DFT results

Within PBEsol on HSE06 geometries, the Al_Ga-Be_Ga associate in monoclinic Ga2O3 (charge 0, spin 1/2, on the Ga site with 4 O at a mean 1.84 Å and the Ga site with 6 O at a mean 2.00 Å, about C1 symmetry, nucleus: Ga with 6 O at 1.92 to 2.08 Å, 2.08 Å from the atom with the most spin, the higher in isotropic coupling's size of 2 such) (remark: the isotropic part lacks core polarization) is found to have an isotropic hyperfine parameter a(⁶⁹Ga) of -56.5 MHz and a ⁶⁹Ga anisotropic hyperfine parameter b (A∥ = a + 2b) of -0.91 MHz.
Within ωB97M-V//ωB97X-D3(BJ), the gas-phase protolysis MoH2(EtCp)2 + CH3OH → MoH(CH3O)(EtCp)2 + H2 (remark: this method missed its lab check on transition metals' reaction enthalpies) is found to have a ΔH of reaction at 298 K of 7.7 kJ/mol, a reaction free energy ΔG at 100 °C and 1 bar of 35.2 kJ/mol, a reaction free energy ΔG at 200 °C and 1 bar of 41.9 kJ/mol, a reaction free energy ΔG at 300 °C and 1 bar of 48.2 kJ/mol and a reaction free energy ΔG at 400 °C and 1 bar of 54.2 kJ/mol.
Within r²SCAN, an added Ti atom in Ni3Si in Pm-3m (having taken the site of one Ni, which it pushed off) is found to have a Bader charge on Ti of 1.47 e, an atomic magnetic moment of titanium of 0.02 μB, a V_rel of 24.7 Å³, a shortest titanium-nickel distance of 2.48 angstrom and a shortest titanium-silicon distance of 2.64 angstrom.
The reaction O-H* + (O)2Ta(NtBu)(NEt2)* → (O)3Ta(NtBu)* + HNEt2 (later ligand exchange; following O-H* + Ta(NtBu)(NEt2)3 → O-Ta(NtBu)(NEt2)2* + HNEt2 and then O-H* + O-Ta(NtBu)(NEt2)2* → (O)2Ta(NtBu)(NEt2)* + HNEt2; the grafted Ta is bonded to two O and one OH of the surface) on hydroxylated α-Al2O3(0001), with 15.3 bridging OH per nm² (1.37 nm² supercell) was studied in transition-state theory on rev-vdW-DF2//r2SCAN+rVV10 (remark: r2SCAN+rVV10 missed its lab check on barriers; the products lie above the transition state), where its decimal log of the per-second rate constant for surmounting the reaction barrier at 100 °C equals 11.1, its decimal log of the per-second rate constant for surmounting the reaction barrier at 200 °C equals 11.4, its decimal log of the per-second rate constant for surmounting the reaction barrier at 300 °C equals 11.7 and its decimal log of the per-second rate constant for surmounting the reaction barrier at 400 °C equals 11.9.
Within r2SCAN on HSE06 geometries, the Re_Mg defect in cubic Mg1 O1 in Fm-3m (charge +1, spin 1, about D4h symmetry, nucleus: O with 1 Re at 2.06 Å and 5 Mg at 2.14 to 2.17 Å, 2.06 Å from the atom with the most spin, mean of 2 alike) is found to have a ¹⁷O CQ of -2.58 MHz and a Voronoi atomic spin population ρ of 0.128 electrons.
A Ga atom (with a share of the trapped electrons; neighbours O at 1.88, 1.89 and 1.92 Å; nearest metal Zn at 2.35 Å; 3.81 Å from the defect) at interstitial H (charge -1; as a hydroxyl; nearest metals Ga at 2.2 Å, Zn at 2.4 Å, Zn at 2.5 Å, Ga at 2.5 Å and Zn at 2.6 Å) in amorphous InGaZnO_x (In/Ga/Zn molar ratio 1/2/1) was studied in r²SCAN (remark: a learned potential made the glass; metals trap two of the electrons, and in HSE06 such forms are almost never as stable as charge +1; includes a lasting rearrangement of the glass), where its additional s electron count in the atom's sphere compared with its defect-free value equals 0.13.
Within HSE, a missing Si atom close to the Si2N2O/Si(001) heterointerface (Δz = 3.5 Å into Si from interface 1, site with coordination 4 (all Si)) (remark: one site in one model) is found to have a M_tot (spin) for charge state -2 of 2 μB, a d_min(Si–Si) across the vacancy, q = -2 of 3.44 angstrom and a Hirshfeld spin on the main spin-bearing atom, Si, q = -2 of 0.47 μB.
Within RPBE//r2SCAN+rVV10, an originally bare rutile-type SnO2(110) slab with 2.3 O nm⁻² removed and 2 Br added in place of each (1.29 nm² surface cell) (remark: sensitive to the slab's thickness) is found to have a ΔV_vac relative to the unmodified surface, referenced to the bulk-like potential in the slab interior of 0.15 eV.